Relaxed structures from a DFT study of Ga on Hf's site near the interface of amorphous HfO2 on amorphous InGaZn4O7

They can include metastable forms and reference structures, such as a clean host or a free molecule. Learned potentials proposed many of the starting structures, and made any amorphous part.

A periodic cell (Ga12Hf39In11O157Zn44, charge +1), relaxed in r2SCAN:
263
Lattice="11 0 0 0 11 0 0 0 26.5684" pbc="T T T"
O 4.749 8.387 0.101
O 2.967 6.469 0.613
O 10.888 7.126 0.582
In 1.603 2.526 0.778
O 9.583 9.546 0.957
Zn 0.1 10.808 0.986
Zn 7.406 6.802 1.117
Zn 6.059 1.968 1.264
O 6.1 5.44 1.296
Zn 3.089 8.421 1.321
O 1.943 9.966 1.274
O 1.339 4.471 1.428
O 5.581 10.073 1.566
In 7.777 10.454 1.578
O 10.898 1.6 1.963
Zn 4.361 5.958 1.962
O 5.221 0.409 2.107
O 7.854 1.462 2.083
Zn 10.098 7.96 2.21
Zn 3.235 0.012 2.269
O 2.622 1.839 2.486
Ga 9.322 2.365 2.676
O 5.419 3.167 2.652
O 8.867 4.126 2.679
Zn 6.894 4.325 2.742
O 8.345 7.226 2.703
O 4.138 7.699 2.891
Zn 1.396 5.153 3.182
Zn 5.453 8.905 3.393
O 3.4 5.354 3.594
O 0.053 6.498 3.645
Zn 0.942 1.859 3.674
In 3.7 3.217 3.735
O 7.084 9.928 3.671
O 10.235 9.164 3.947
In 8.988 5.74 4.124
O 3.993 10.392 4.066
Zn 5.718 0.418 4.249
O 1.654 3.522 4.409
O 9.918 1.866 4.451
O 7.048 4.915 4.634
O 2.135 8.332 4.595
Ga 3.5 6.946 4.662
Zn 10.179 10.957 4.724
Ga 0.363 7.923 4.786
Zn 8.275 8.885 4.767
O 1.277 0.301 5.081
O 4.947 2.097 5.074
Ga 2.688 9.981 5.237
Zn 6.322 3.391 5.498
O 5.085 7.513 5.506
O 8.264 7.215 5.682
Zn 1.013 4.694 5.88
O 10.016 4.968 5.85
Zn 9.541 3.067 6.058
Zn 6.479 6.198 6.09
O 8.905 10.383 6.112
O 2.405 6.082 6.184
O 5.995 10.849 6.298
Ga 1.187 1.372 6.632
O 0.087 7.918 6.6
O 7.746 2.421 6.687
Zn 4.678 1.264 6.791
Zn 5.3 8.992 6.804
Ga 7.653 0.506 6.911
O 0.454 3.016 6.9
O 5.334 4.569 6.874
O 3.265 9.462 6.935
In 9.445 6.572 7.345
O 2.845 1.107 7.388
Zn 10.25 9.579 7.426
Zn 3.67 5.292 7.501
Zn 1.965 7.687 7.583
O 0.047 0.365 7.677
O 7.614 5.547 7.973
In 6.559 3.694 8.428
O 6.242 8.335 8.375
O 5.216 2.046 8.501
Ga 2.654 10.477 8.508
O 7.649 0.278 8.721
Zn 0.619 3.895 8.702
O 10.707 5.597 8.717
O 9.359 8.409 8.748
O 3.439 6.907 8.752
O 1.367 9.166 8.82
O 2.583 4.168 8.892
Zn 3.305 2.384 9.213
Ga 0.22 0.962 9.426
Zn 5.737 0.57 9.635
In 6.748 6.509 9.612
O 4.178 10.263 9.633
Zn 4.562 8.32 9.651
O 2.026 0.829 9.821
O 10.646 2.631 9.807
In 7.689 9.382 9.816
O 5.341 4.95 10.033
In 10.897 8.986 10.337
Zn 8.285 1.385 10.419
O 7.364 3.149 10.401
In 3.275 5.573 10.429
O 10.054 10.941 10.36
Ga 10.308 5.943 10.457
O 8.461 6.13 10.862
O 6.229 8.083 10.904
O 4.062 2.159 11.04
O 0.558 7.151 11.037
O 6.921 0.048 11.099
Zn 5.571 3.403 11.371
O 8.984 8.911 11.51
In 3.332 0.044 11.55
Zn 8.454 4.282 11.621
O 3.755 7.346 11.565
O 10.479 4.58 11.709
Zn 10.77 2.646 11.773
O 1.552 9.903 11.928
Zn 2.048 8.052 12.116
O 2.42 4.731 12.161
O 9.092 1.633 12.311
Zn 9.433 10.674 12.267
Zn 2.751 2.725 12.415
Zn 8.307 7.412 12.519
Ga 5.192 8.031 12.579
O 4.761 9.834 12.611
O 1.032 1.879 12.973
Zn 6.435 10.836 12.961
Zn 0.602 5.483 13.065
O 5.152 4.024 13.197
O 6.553 7.024 13.382
O 3.722 1.002 13.455
O 8.21 4.125 13.54
O 1.465 7.153 13.713
Zn 1.059 10.898 13.704
O 6.571 1.648 13.822
Zn 3.495 5.008 13.815
O 9.578 6.681 13.846
Ga 8.304 2.301 13.902
Zn 6.515 5.103 13.948
O 10.23 9.99 13.891
Zn 10.772 8.13 14.302
O 7.205 9.583 14.266
O 2.937 3.191 14.436
O 10.96 4.302 14.616
O 4.529 8.146 14.607
Zn 4.092 10.295 14.574
Hf 4.821 2.246 14.705
O 2.224 9.743 14.872
Hf 1.107 2.691 15.015
O 9.389 1.562 15.198
Hf 9.294 5.267 15.311
Hf 2.601 7.727 15.383
Hf 8.778 10.309 15.391
O 3.071 5.761 15.533
Hf 6.544 7.848 15.497
O 1.001 0.84 15.605
O 7.28 5.898 15.589
O 4.768 0.677 16.004
O 5.08 3.774 16.077
O 0.659 7.934 16.11
O 8.492 8.336 16.11
O 8.21 3.756 16.209
O 7.546 0.487 16.492
O 10.271 9.982 16.663
O 1.825 3.299 16.828
Hf 1.34 10.258 16.868
O 5.411 6.577 16.997
O 5.878 9.114 16.954
O 9.825 6.005 17.091
Hf 8.755 2.066 17.227
Hf 3.372 4.631 17.22
O 2.933 8.747 17.154
Hf 6.621 4.731 17.367
Hf 10.145 7.991 17.474
Hf 5.861 0.077 17.64
O 1.969 0.664 18.101
O 10.258 3.501 18.083
Hf 4.504 7.921 18.164
O 10.185 1.013 18.292
O 7.268 2.892 18.324
O 3.01 6.246 18.417
Hf 0.918 2.27 18.528
O 4.925 4.301 18.541
O 0.431 9.296 18.642
O 7.719 5.836 18.748
O 7.541 0.312 18.946
O 8.793 8.643 18.921
O 4.732 9.881 18.932
O 5.098 1.497 19.164
O 2.34 3.803 19.204
Hf 9.607 5.106 19.19
O 0.233 6.716 19.274
Hf 9.363 10.595 19.58
O 5.64 7.424 19.824
Hf 4.213 3.227 20.109
Hf 1.82 5.633 20.147
Hf 7.231 2.005 20.273
Hf 7.684 7.647 20.276
O 8.658 3.635 20.405
Hf 1.103 8.792 20.422
O 0.623 1.964 20.52
Hf 4.366 10.972 20.528
O 2.412 10.307 20.655
O 8.985 1.123 20.844
O 10.945 4.635 20.778
O 2.702 7.515 20.763
O 8.963 6.365 21.003
O 5.918 3.373 21.145
O 10.89 10.332 21.058
O 3.359 1.672 21.171
O 6.202 0.495 21.314
O 3.51 4.874 21.289
O 8.394 9.509 21.282
Hf 10.013 2.74 21.586
Hf 4.719 7.37 21.672
O 4.743 9.434 21.843
Hf 1.604 0.763 21.895
O 0.003 7.91 22.055
O 6.745 8.005 22.148
O 1.38 5.825 22.391
O 5.863 5.876 22.548
Hf 10.187 5.896 22.543
Hf 6.648 10.065 22.632
O 7.912 2.536 22.73
O 1.623 2.985 22.857
Hf 9.997 9.839 22.886
O 10.837 1.06 23.015
Hf 6.526 4.041 23.012
O 1.478 9.668 23.087
Hf 2.813 4.453 23.19
O 10.287 3.913 23.252
O 3.642 7.277 23.379
Hf 1.608 7.625 23.459
O 4.6 3.493 23.64
O 8.306 5.49 23.611
O 8.341 10.822 23.569
O 2.558 0.81 23.776
O 8.943 8.179 23.762
O 5.787 0.818 23.958
Hf 7.115 7.134 24.045
O 6.072 8.98 24.409
Hf 0.444 2.427 24.538
O 0.006 6.738 24.545
Hf 7.728 1.414 24.624
Hf 4.172 1.757 24.778
O 2.438 5.643 24.826
Zn 9.096 4.067 24.935
O 10.774 9.719 24.906
O 7.156 3.485 25.018
O 5.67 6.024 25.148
Hf 1.926 10.37 25.067
O 9.504 2.028 25.218
O 2.266 8.371 25.29
O 2.375 2.915 25.409
Hf 3.975 7.049 25.436
Hf 9.842 8.136 25.668
O 10.958 4.113 25.762
O 3.858 10.913 25.781
Ga 5.494 9.972 25.933
O 7.988 7.391 26.011
O 0.902 0.885 26.055
O 7.031 0.114 26.229
Zn 5.842 4.356 26.201
O 4.997 2.615 26.395
Hf 1.068 5.677 26.381

A periodic cell (Ga12Hf39In11O157Zn44, charge +1), relaxed in r2SCAN:
263
Lattice="11 0 0 0 11 0 0 0 26.5684" pbc="T T T"
O 4.37 8.58 0.279
O 10.959 7.136 0.559
O 2.954 6.473 0.689
O 9.687 9.515 0.833
In 1.474 2.514 0.857
O 6.715 8.873 1.038
Zn 0.15 10.779 1.026
Zn 7.353 7.06 1.136
O 6.175 5.514 1.334
Zn 5.899 1.73 1.352
O 1.277 4.473 1.487
Zn 2.837 8.338 1.532
O 1.868 9.961 1.457
In 7.915 10.488 1.5
O 5.167 10.926 1.551
O 10.875 1.56 2.012
Zn 4.426 6.023 1.996
O 7.835 1.444 2.131
Zn 3.324 0.041 2.155
Zn 10.154 7.939 2.17
O 2.635 1.838 2.477
O 5.416 3.154 2.564
Zn 5.503 9.124 2.618
Ga 9.302 2.338 2.734
O 8.887 4.103 2.678
Zn 6.917 4.304 2.705
O 8.428 7.24 2.783
O 4.22 7.762 2.956
Zn 1.473 5.157 3.232
O 3.465 5.37 3.623
O 7.062 9.99 3.592
Zn 0.981 1.822 3.713
In 3.741 3.19 3.736
O 0.11 6.486 3.656
O 10.255 9.158 3.895
O 3.997 10.547 4.01
In 9.041 5.694 4.12
Zn 5.785 0.243 4.396
O 1.714 3.499 4.442
O 9.93 1.855 4.487
Zn 8.209 8.712 4.477
O 7.075 4.866 4.614
O 2.177 8.336 4.578
Ga 3.592 6.99 4.668
Zn 10.135 10.925 4.709
Ga 0.391 7.939 4.765
O 5.032 2.053 5.034
O 1.267 0.285 5.083
Ga 2.733 10.01 5.168
Zn 6.375 3.35 5.498
O 8.269 7.188 5.66
O 5.042 7.357 5.751
Zn 1.043 4.676 5.91
O 10.042 4.949 5.862
Zn 9.561 3.051 6.089
Zn 6.529 6.13 6.102
O 8.895 10.367 6.1
O 2.396 6.085 6.242
O 6.006 10.837 6.393
Ga 1.182 1.345 6.632
O 0.088 7.922 6.574
O 7.771 2.406 6.725
Zn 4.676 1.298 6.775
Zn 5.362 8.975 6.753
Ga 7.695 0.489 6.933
O 0.456 2.989 6.918
O 5.349 4.49 6.879
O 3.292 9.482 6.884
In 9.461 6.57 7.327
O 2.851 1.126 7.39
Zn 10.21 9.559 7.376
Zn 3.714 5.297 7.489
Zn 1.99 7.668 7.546
O 0.091 0.304 7.697
O 7.619 5.53 7.966
In 6.579 3.656 8.427
O 6.352 8.345 8.357
O 5.227 2.019 8.508
Ga 2.663 10.462 8.461
O 7.709 0.272 8.747
Zn 0.638 3.883 8.713
O 10.69 5.572 8.728
O 3.483 6.903 8.838
O 9.405 8.385 8.753
O 1.45 9.098 8.828
O 2.603 4.153 8.877
Zn 3.313 2.365 9.207
Ga 0.233 0.929 9.434
Zn 4.632 8.359 9.453
Zn 5.753 0.537 9.61
In 6.734 6.468 9.61
O 4.194 10.255 9.589
O 2.04 0.784 9.822
O 10.669 2.6 9.809
In 7.718 9.347 9.802
O 5.34 4.902 10.024
In 10.953 8.941 10.316
Zn 8.268 1.361 10.426
O 7.363 3.126 10.407
In 3.281 5.519 10.448
O 10.107 10.877 10.382
Ga 10.285 5.918 10.463
O 8.431 6.128 10.874
O 6.042 8.005 10.864
O 4.063 2.112 11.044
O 0.547 7.107 11.078
O 6.902 10.988 11.088
Zn 5.569 3.366 11.366
O 8.944 8.87 11.505
In 3.32 10.994 11.514
Zn 8.414 4.275 11.634
O 10.414 4.553 11.719
Zn 10.764 2.63 11.77
O 1.585 9.798 11.923
O 2.281 4.602 12.074
O 3.707 6.897 12.097
Zn 2.062 7.958 12.189
Zn 9.424 10.634 12.243
O 9.077 1.601 12.289
Zn 2.732 2.679 12.394
Zn 8.304 7.386 12.548
Ga 5.163 7.955 12.58
O 4.706 9.755 12.59
Zn 6.385 10.794 12.935
O 1.011 1.828 12.971
Zn 0.544 5.462 13.071
O 5.133 4.025 13.167
O 6.547 7.029 13.418
O 3.683 0.943 13.453
O 8.177 4.11 13.556
Zn 3.47 5.138 13.614
Zn 1.058 10.87 13.686
O 6.531 1.631 13.768
O 1.389 7.12 13.795
Ga 8.269 2.28 13.863
O 9.563 6.652 13.864
O 10.219 9.977 13.876
Zn 6.482 5.09 13.97
Zn 10.737 8.124 14.327
O 7.154 9.592 14.267
O 2.943 3.211 14.381
O 10.933 4.271 14.636
Zn 4.08 10.264 14.583
Hf 4.801 2.254 14.674
O 4.511 8.21 14.712
O 2.193 9.729 14.884
Hf 1.128 2.692 14.988
O 9.335 1.534 15.168
Hf 9.282 5.256 15.342
Hf 8.738 10.334 15.343
O 3.104 5.76 15.447
Hf 2.578 7.721 15.436
Hf 6.508 7.84 15.521
O 0.982 0.848 15.596
O 7.265 5.887 15.608
O 4.754 0.681 15.989
O 5.089 3.758 16.044
O 8.485 8.338 16.058
O 8.211 3.748 16.225
O 0.635 8.004 16.163
O 7.514 0.489 16.48
O 10.208 10.036 16.65
O 1.843 3.306 16.81
Hf 1.289 10.276 16.863
O 5.385 6.576 17.015
O 5.881 9.11 16.989
Hf 3.391 4.635 17.131
O 9.831 6.031 17.119
Hf 8.735 2.047 17.213
O 2.895 8.77 17.206
Hf 6.612 4.71 17.374
Hf 10.061 8.036 17.454
Hf 5.849 0.074 17.628
O 1.938 0.69 18.082
O 10.259 3.525 18.075
Hf 4.48 7.924 18.198
O 10.179 1.054 18.302
O 7.24 2.848 18.309
O 2.986 6.234 18.33
Hf 0.914 2.311 18.529
O 4.897 4.277 18.511
O 7.694 5.765 18.73
O 0.259 9.4 18.678
O 8.669 8.644 18.844
O 7.545 0.295 18.934
O 4.732 9.887 18.939
O 5.091 1.503 19.177
O 2.322 3.813 19.226
Hf 9.564 5.101 19.199
O 0.296 6.848 19.351
Hf 9.385 10.56 19.55
O 5.656 7.47 19.859
Hf 4.191 3.249 20.101
Hf 1.855 5.686 20.095
Hf 7.21 1.96 20.261
O 8.641 3.613 20.367
Hf 7.683 7.746 20.353
Hf 1.075 8.776 20.383
O 0.629 2.008 20.536
O 2.387 10.325 20.523
Hf 4.336 10.992 20.503
O 2.775 7.585 20.621
O 8.976 1.095 20.844
O 10.932 4.677 20.768
O 8.955 6.397 20.986
O 5.91 3.367 21.136
O 10.936 10.381 21.085
O 3.328 1.679 21.175
O 3.595 5.006 21.207
O 8.559 9.426 21.199
O 6.192 0.44 21.322
Hf 9.991 2.733 21.583
Hf 4.702 7.446 21.681
Hf 1.579 0.705 21.842
O 4.585 9.504 21.94
O 10.985 8.017 22.083
O 6.682 8.171 22.225
O 1.406 5.966 22.316
Hf 10.24 5.918 22.488
O 5.884 5.949 22.578
O 7.933 2.579 22.717
Hf 9.838 9.88 22.818
Hf 6.314 10.195 22.906
O 10.835 1.161 22.971
O 1.734 3.305 23.006
Hf 6.539 4.082 22.961
O 1.767 9.737 23.022
O 10.316 3.946 23.219
Hf 2.967 4.746 23.168
O 3.583 7.202 23.36
Hf 1.558 7.74 23.476
O 8.193 10.851 23.537
O 8.297 5.492 23.551
O 4.631 3.592 23.665
O 2.369 1.044 23.794
O 8.862 8.246 23.779
O 5.733 0.921 23.94
Hf 7.093 7.168 24.102
Hf 0.569 2.466 24.501
O 10.989 6.723 24.493
O 5.905 8.946 24.627
Hf 7.7 1.461 24.67
O 10.839 9.646 24.689
Hf 4.099 1.884 24.828
Zn 9.126 4.093 24.861
O 2.479 5.689 24.911
O 7.178 3.557 24.994
Hf 1.941 10.439 25.011
O 9.511 2.107 25.144
O 5.62 6.127 25.247
O 2.209 8.422 25.289
Hf 3.933 7.193 25.508
O 2.42 2.905 25.617
Hf 9.876 8.118 25.63
O 10.991 4.094 25.744
O 3.83 10.99 25.657
O 8.156 7.103 25.936
O 0.846 0.865 26.041
O 7.046 0.257 26.216
Zn 5.91 4.439 26.253
Ga 5.482 10.004 26.301
O 5.157 2.649 26.364
Hf 1.092 5.644 26.421

A periodic cell (Ga12Hf39In11O157Zn44, charge +2, net moment 1 μB), relaxed in r2SCAN:
263
Lattice="11 0 0 0 11 0 0 0 26.5684" pbc="T T T"
O 4.506 8.631 0.345
O 3.008 6.552 0.646
O 0.003 7.176 0.568
O 9.619 9.522 0.849
In 1.434 2.552 0.858
Zn 0.091 10.803 1.001
Zn 7.384 6.966 1.145
O 6.588 8.724 1.14
O 6.136 5.494 1.337
O 1.879 9.997 1.29
Zn 5.881 1.778 1.397
O 1.332 4.526 1.471
Zn 2.811 8.358 1.514
In 7.804 10.452 1.498
O 5.191 10.963 1.515
O 10.84 1.575 2.001
Zn 4.402 6.027 2.01
Zn 3.319 0.08 2.082
O 7.803 1.437 2.093
Zn 10.155 7.945 2.18
O 2.599 1.845 2.471
O 5.364 3.175 2.583
Ga 9.258 2.334 2.723
O 8.851 4.102 2.683
Zn 6.878 4.307 2.727
Zn 5.399 9.154 2.717
O 8.43 7.245 2.779
O 4.134 7.76 2.961
Zn 1.445 5.172 3.238
O 3.438 5.371 3.639
O 7.036 10 3.58
Zn 0.943 1.828 3.701
In 3.693 3.195 3.747
O 0.085 6.492 3.668
O 10.242 9.168 3.896
O 3.996 10.526 3.95
In 9.013 5.696 4.129
Zn 5.766 0.279 4.4
O 1.666 3.508 4.438
O 9.893 1.855 4.478
Zn 8.193 8.721 4.476
O 7.048 4.88 4.629
O 2.143 8.351 4.596
Ga 3.55 6.99 4.682
Zn 10.114 10.933 4.7
Ga 0.362 7.945 4.781
O 4.995 2.057 5.044
O 1.268 0.303 5.066
Ga 2.728 10.026 5.14
Zn 6.336 3.365 5.504
O 8.246 7.201 5.663
O 5.014 7.372 5.747
Zn 1.007 4.683 5.911
O 10.009 4.953 5.872
Zn 9.532 3.053 6.082
Zn 6.498 6.147 6.109
O 8.868 10.374 6.088
O 2.366 6.089 6.251
O 5.988 10.844 6.386
Ga 1.169 1.356 6.618
O 0.06 7.92 6.587
O 7.742 2.417 6.726
Zn 4.663 1.308 6.792
Zn 5.342 8.98 6.764
Ga 7.676 0.501 6.927
O 0.428 2.99 6.919
O 5.32 4.493 6.894
O 3.291 9.521 6.862
In 9.425 6.57 7.335
O 2.833 1.154 7.393
Zn 10.175 9.561 7.36
Zn 3.686 5.298 7.494
Zn 1.956 7.663 7.549
O 0.091 0.291 7.678
O 7.581 5.554 7.995
In 6.561 3.672 8.437
O 6.327 8.354 8.384
Ga 2.645 10.474 8.433
O 5.208 2.031 8.528
O 7.696 0.278 8.741
Zn 0.607 3.882 8.712
O 10.665 5.575 8.732
O 9.385 8.392 8.75
O 3.467 6.913 8.837
O 1.457 9.097 8.83
O 2.574 4.16 8.901
Zn 3.297 2.374 9.204
Ga 0.205 0.925 9.413
Zn 4.604 8.37 9.467
Zn 5.751 0.533 9.597
O 4.175 10.27 9.578
In 6.703 6.487 9.653
O 2.013 0.794 9.81
O 10.627 2.59 9.798
In 7.71 9.356 9.804
O 5.316 4.91 10.057
In 10.938 8.929 10.294
Zn 8.261 1.367 10.421
O 7.341 3.125 10.419
In 3.261 5.547 10.447
O 10.097 10.866 10.372
Ga 10.269 5.914 10.468
O 8.415 6.126 10.892
O 5.989 8.045 10.906
O 4.032 2.097 11.074
O 0.535 7.106 11.076
O 6.895 10.992 11.081
Zn 5.553 3.362 11.377
O 8.933 8.864 11.503
In 3.273 10.993 11.464
Zn 8.405 4.267 11.636
O 10.409 4.54 11.714
Zn 10.742 2.612 11.758
O 1.579 9.789 11.923
O 2.274 4.633 12.091
O 3.701 6.911 12.122
Zn 2.034 7.946 12.203
Zn 9.435 10.619 12.239
O 9.073 1.582 12.293
Zn 2.67 2.727 12.316
Zn 8.314 7.386 12.563
Ga 5.138 7.989 12.642
O 4.681 9.848 12.64
O 1.019 1.805 12.935
Zn 6.435 10.789 12.931
Zn 0.51 5.454 13.088
O 5.141 4.025 13.189
O 6.556 7.035 13.425
O 3.642 0.888 13.503
O 8.187 4.095 13.562
Zn 3.501 5.163 13.579
Zn 1.064 10.811 13.686
O 6.544 1.626 13.767
O 1.386 7.098 13.809
Ga 8.292 2.268 13.876
O 9.579 6.621 13.866
O 10.222 9.948 13.871
Zn 6.508 5.099 13.957
O 2.979 3.046 14.316
O 7.167 9.588 14.269
Zn 10.736 8.1 14.356
O 10.94 4.229 14.635
Hf 4.864 2.274 14.716
O 4.523 8.18 14.683
Zn 4.107 10.207 14.682
O 2.211 9.675 14.888
Hf 1.117 2.63 14.973
O 9.371 1.529 15.175
Hf 8.761 10.319 15.349
Hf 9.297 5.226 15.353
O 3.111 5.691 15.418
Hf 2.574 7.665 15.454
Hf 6.537 7.821 15.527
O 0.99 0.792 15.563
O 7.282 5.868 15.616
O 4.78 0.656 15.976
O 5.108 3.734 16.063
O 8.5 8.318 16.05
O 8.219 3.728 16.237
O 0.657 7.953 16.183
O 7.534 0.489 16.474
O 10.232 9.996 16.64
O 1.872 3.263 16.762
Hf 1.308 10.248 16.868
O 5.401 6.575 17.009
O 5.885 9.108 16.971
Hf 3.396 4.609 17.147
O 9.838 6.012 17.122
Hf 8.75 2.033 17.239
O 2.921 8.764 17.197
Hf 6.643 4.715 17.401
Hf 10.074 8.015 17.466
Hf 5.88 0.066 17.636
O 1.958 0.674 18.064
O 10.289 3.52 18.083
Hf 4.497 7.923 18.197
O 10.209 1.041 18.294
O 7.272 2.863 18.341
O 2.98 6.232 18.282
Hf 0.934 2.291 18.523
O 4.918 4.282 18.513
O 0.274 9.389 18.687
O 7.722 5.775 18.75
O 8.671 8.646 18.827
O 7.577 0.311 18.929
O 4.76 9.882 18.935
O 5.107 1.5 19.169
O 2.354 3.813 19.18
Hf 9.597 5.088 19.207
O 0.301 6.838 19.341
Hf 9.416 10.556 19.552
O 5.692 7.469 19.843
Hf 4.216 3.244 20.101
Hf 1.878 5.686 20.072
Hf 7.243 1.955 20.289
Hf 7.72 7.729 20.346
O 8.669 3.614 20.396
Hf 1.101 8.774 20.387
O 0.669 2.007 20.535
O 2.409 10.319 20.523
Hf 4.352 10.993 20.492
O 2.815 7.584 20.563
O 10.98 4.672 20.765
O 9.007 1.085 20.854
O 8.992 6.387 21.005
O 5.931 3.371 21.134
O 10.97 10.386 21.092
O 3.352 1.676 21.184
O 3.614 5.013 21.177
O 8.629 9.392 21.183
O 6.206 0.426 21.326
Hf 10.032 2.722 21.582
Hf 4.732 7.451 21.654
Hf 1.602 0.691 21.851
O 4.589 9.5 21.924
O 0.02 8.024 22.099
O 6.71 8.188 22.216
O 1.438 5.997 22.309
Hf 10.29 5.906 22.488
O 5.907 5.959 22.558
O 7.918 2.549 22.727
Hf 9.857 9.86 22.809
Hf 6.283 10.19 22.916
O 10.863 1.186 22.973
O 1.81 3.35 23.045
Hf 6.574 4.088 22.955
O 1.772 9.756 23.045
O 10.341 3.947 23.212
Hf 3.022 4.797 23.153
O 3.607 7.219 23.331
Hf 1.586 7.758 23.503
O 8.191 10.818 23.515
O 8.297 5.458 23.581
O 4.67 3.612 23.664
O 2.365 1.058 23.812
O 8.893 8.221 23.774
O 5.719 0.897 23.962
Hf 7.127 7.154 24.073
Hf 0.604 2.504 24.488
O 0.033 6.729 24.522
Hf 7.723 1.442 24.638
O 5.804 8.895 24.618
O 10.855 9.639 24.717
Hf 4.071 1.931 24.787
Zn 9.151 4.095 24.875
O 2.545 5.744 24.903
O 7.176 3.525 25.014
Hf 1.911 10.466 25.045
O 9.509 2.127 25.137
O 5.649 6.106 25.219
O 2.316 8.47 25.296
Hf 4.027 7.251 25.461
O 3.809 0.045 25.672
O 2.458 2.923 25.652
O 0.026 4.117 25.749
Hf 9.875 8.117 25.651
O 8.158 7.114 25.937
O 0.814 0.914 26.034
O 7.068 0.155 26.164
Ga 5.416 10.147 26.227
O 5.215 2.644 26.341
Zn 5.919 4.449 26.255
Hf 1.141 5.688 26.401
